Simulation summary

We ran RPBE on Pd diffusion along the Σ11 (113)[1-10] symmetric tilt grain boundary in fcc Cu (remark: the same calculation in r2SCAN missed its lab check) and found that its activation enthalpy of diffusion in the [1-10] direction, including any defect formation enthalpy is 1.20 eV, its activation enthalpy of diffusion in the [33-2] direction, including any defect formation enthalpy is 1.60 eV, its activation energy in the easiest direction minus the bulk value is -0.62 eV and its minimum Qgb plus segregation energy, relative to lattice diffusion is -0.72 eV.

We ran r²SCAN on migration of N atoms through the bulk molybdenum lattice (remark: this method missed its lab check) and found that its activation energy for diffusion (including any defect formation energy) is 0.79 eV.

We ran r²SCAN on S diffusion along the Σ11 (113)[1-10] symmetric tilt grain boundary in fcc Ir (remark: this method missed its lab check) and found that its activation enthalpy of diffusion in the [1-10] direction, including any defect formation enthalpy is 2.38 eV, its activation enthalpy of diffusion in the [33-2] direction, including any defect formation enthalpy is 3.08 eV, its activation energy in the easiest direction minus the bulk value is -0.33 eV and its minimum Qgb plus segregation energy, relative to lattice diffusion is -1.23 eV.

When migration of Cu atoms through the bulk ruthenium lattice is calculated with rev-vdW-DF2 (remark: the same calculation in r2SCAN missed its lab check), the activation energy for diffusion (including any defect formation energy) is 4.75 eV.

We ran RPBE on Ru self-diffusion along the coincidence interface of Ru(0001) with N-terminated TiN(111) (coincidence-site match of 16:13 surface cells, θ = 13.9°, TiN strain 0.3%, 0.3%) (remark: the same calculation in r2SCAN missed its lab check; an idealized interface) and found that its activation enthalpy of diffusion in the [2-1-10] direction, including any defect formation enthalpy is 2.66 eV, its activation enthalpy of diffusion in the [01-10] direction, including any defect formation enthalpy is 2.66 eV and its activation energy in the easiest direction minus the bulk value is -2.25 eV.

We ran RPBE on Mg diffusion along the Σ5 (001) twist grain boundary in fcc Al (remark: the same calculation in r2SCAN missed its lab check) and found that its activation enthalpy of diffusion in the [310] direction, including any defect formation enthalpy is 0.85 eV, its activation enthalpy of diffusion in the [-130] direction, including any defect formation enthalpy is 0.88 eV, its activation energy in the easiest direction minus the bulk value is -0.33 eV and its minimum Qgb plus segregation energy, relative to lattice diffusion is -0.55 eV.

When F diffusion along the Σ5 (001) twist grain boundary in bcc W is calculated with r²SCAN (remark: this method missed its lab check), the activation enthalpy of diffusion in the [310] direction, including any defect formation enthalpy is 0.82 eV, the activation enthalpy of diffusion in the [-130] direction, including any defect formation enthalpy is 0.82 eV, the activation energy in the easiest direction minus the bulk value is -0.14 eV and the minimum Qgb plus segregation energy, relative to lattice diffusion is -3.34 eV.

When transgranular (lattice) diffusion of Co in fcc Rh is calculated with r²SCAN (remark: this method missed its lab check), the activation energy for diffusion (including any defect formation energy) is 3.44 eV.

When C diffusion along the coincidence interface of Cu(111) with β-Si3N4(0001) (matched at 9:1 surface cells, rotated by 0°, Si3N4 strained by -0.3% and -0.3%) is calculated with r²SCAN (remark: this method missed its lab check; an idealized interface), the activation enthalpy of diffusion in the [-101] direction, including any defect formation enthalpy is 1.76 eV, the activation enthalpy of diffusion in the [1-21] direction, including any defect formation enthalpy is 1.76 eV, the activation energy in the easiest direction minus the bulk value is 0.60 eV and the minimum Qgb plus segregation energy, relative to lattice diffusion is -0.54 eV.

We ran GGA-PBEsol on S diffusion along the coincidence interface of Ru(0001) with Si-terminated 3C-SiC(111) (matched at 4:3 surface cells, rotated by 30°, SiC strained by 1.4% and 1.4%) (remark: the same calculation in r2SCAN missed its lab check; an idealized interface) and found that its activation enthalpy of diffusion in the [2-1-10] direction, including any defect formation enthalpy is 2.07 eV, its activation enthalpy of diffusion in the [01-10] direction, including any defect formation enthalpy is 2.07 eV, its activation energy in the easiest direction minus the bulk value is -1.16 eV and its minimum Qgb plus segregation energy, relative to lattice diffusion is -2.32 eV.

We ran RPBE on N diffusion along the coincidence interface of Ir(111) with N-terminated wurtzite AlN(000-1) (coincidence-site match of 4:3 surface cells, θ = 30°, AlN strain 1%, 1%) (remark: the same calculation in r2SCAN missed its lab check; an idealized interface) and found that its activation enthalpy of diffusion in the [-101] direction, including any defect formation enthalpy is 0.84 eV, its activation enthalpy of diffusion in the [1-21] direction, including any defect formation enthalpy is 0.84 eV, its activation energy in the easiest direction minus the bulk value is -1.17 eV and its minimum Qgb plus segregation energy, relative to lattice diffusion is -2.79 eV.

When Ti interfacial diffusion along the coincidence boundary between Ir(111) and 3C-SiC(111) terminated by Si (coincidence-site match of 4:3 surface cells, θ = 30°, SiC strain 1.9%, 1.9%) is calculated with r²SCAN (remark: this method missed its lab check; an idealized interface), the activation enthalpy of diffusion in the [-101] direction, including any defect formation enthalpy is 4.09 eV, the activation enthalpy of diffusion in the [1-21] direction, including any defect formation enthalpy is 4.09 eV, the activation energy in the easiest direction minus the bulk value is -0.34 eV and the minimum Qgb plus segregation energy, relative to lattice diffusion is -0.53 eV.